{"formula": "Au8Sn3Bi3", "sg": "C2/m", "xc": "DFT (r2SCAN)", "computed band gap with SOC [eV]": 0.00}
{"formula": "tetragonal Co2CaAsP", "sg": "I4mm, tetragonal", "xc": "DFT (r2SCAN)", "real part of the dielectric function at 633 nm": 0.85, "Im(ε) at 633 nm": 16}
{"formula": "monoclinic TbSm2Na3Te6", "sg": "C2/m, monoclinic", "xc": "r2SCAN+rVV10", "shortest Tb–Te distance [Å]": 3.10, "shortest Sm–Te distance [Å]": 3.13, "shortest Na–Te distance [Å]": 3.21}
{"formula": "hexagonal Mn6CaAs4", "sg": "P-6m2, hexagonal", "xc": "hybrid DFT (HSE06)", "computed band gap [eV]": 0.22}
{"formula": "monoclinic H5O9AgS2", "sg": "P2_1/c, monoclinic", "xc": "r2SCAN+rVV10 shifted to the HSE06 gap", "energy at which direct absorption first reaches 1 per micrometre [eV]": 6.58, "computed onset energy in excess of the band gap Eg [eV]": 0.98, "energy at which direct absorption first reaches 10 per micrometre [eV]": 8.65, "direct absorption coefficient at 589 nm [per μm]": 0.00, "photovoltaic efficiency limit of a 0.5 μm film from direct optical transitions [%]": 0.0}
{"formula": "trigonal BeTe (beryllium telluride)", "sg": "P-3m1, trigonal", "xc": "r2SCAN+rVV10", "volume [Å3/atom]": 23.6}
{"formula": "tetragonal Ga2ZnCu4Mg", "sg": "P4/mmm, tetragonal", "xc": "DFT (r2SCAN)", "⟨q_Bader⟩(Mg) [e]": 1.60, "⟨q_Bader⟩(Cu) [e]": -0.41, "⟨q_Bader⟩(Zn) [e]": 0.27, "⟨q_Bader⟩(Ga) [e]": -0.12}
{"formula": "tetragonal Ga2Cu5Mn", "sg": "P4/mmm, tetragonal", "xc": "DFT (r2SCAN)", "shear modulus μ [GPa]": 40.6, "Young's modulus E [GPa]": 111, "negative ratio of transverse to axial strain": 0.36, "crystal density [g/cm³]": 8.45, "bulk modulus (K) [GPa]": 136, "universal anisotropy factor AU": 15}
{"formula": "triclinic Ir2Rh3Ni2", "sg": "P-1, triclinic", "xc": "DFT (r2SCAN)", "ΔHf [eV/atom]": 0.01}
{"formula": "NbSeSBr2", "sg": "P-1", "xc": "r2SCAN+rVV10", "me* at 15° from [110] [mₑ]": 0.87, "electron m* at 16° relative to the c axis [mₑ]": 3.6, "me* at 13° from [1−11] [mₑ]": 4.4}
{"formula": "tetragonal ZnTl2GeTe4", "sg": "I-42m, tetragonal", "xc": "r2SCAN+rVV10", "electric field gradient Vzz at Tl [×10²¹ V/m²]": -3.90, "thallium electric field gradient (EFG) asymmetry parameter": 0.38, "electric field gradient Vzz at Zn [×10²¹ V/m²]": -0.57, "zinc electric field gradient (EFG) asymmetry parameter": 0.00, "size of the Zn NMR quadrupolar coupling CQ [MHz]": 1.68, "max. NQR freq. (Zn) [MHz]": 0.504}
{"formula": "monoclinic InAcBaS4", "sg": "P2_1/m, monoclinic", "xc": "r2SCAN+rVV10", "shortest In–S distance [Å]": 2.42, "shortest Ac–S distance [Å]": 3.02, "shortest Ba–S distance [Å]": 3.08}
{"formula": "V2AuC", "sg": "R-3m", "xc": "DFT (r2SCAN)", "remark": "metallic, and in good metals electrons carry most of the heat", "electronic part of the thermal conductivity at 300 K derived from the electrical resistivity via the W–F law [W/mK]": 39, "Pugh's ratio B/G": 1.98, "longitudinal speed of sound [km s⁻¹]": 5.70, "vt [km s⁻¹]": 3.14, "mean acoustic wave velocity [km s⁻¹]": 3.49, "Debye temp. [K]": 449, "minimum lattice thermal conductivity κ_min [W/mK]": 1.2}
{"formula": "hexagonal AuRhZr", "sg": "P6_3/mmc, hexagonal", "xc": "DFT (r2SCAN)", "unscreened Drude ħω_p [eV]": 4.10, "lowest bare plasma energy over all polarisations [eV]": 3.90, "lowest plasmon energy [eV]": 11.60, "solar-weighted absorptance of an optically thick sample [%]": 43, "visible light transmittance of a 10 nm film [%]": 20, "spectral width of the hyperbolic regime [eV]": 0.00}
{"formula": "orthorhombic PdYb2Ge6", "sg": "Amm2, orthorhombic", "xc": "DFT (r2SCAN)", "ρλ along the worst axis [×10⁻¹⁶ Ω m²]": 51.2}
{"formula": "tetragonal RhRuScY", "sg": "P4mm, tetragonal", "xc": "DFT (r2SCAN)", "⟨q_Bader⟩(Y) [e]": 1.52, "⟨q_Bader⟩(Sc) [e]": 1.54, "⟨q_Bader⟩(Ru) [e]": -1.57, "⟨q_Bader⟩(Rh) [e]": -1.49}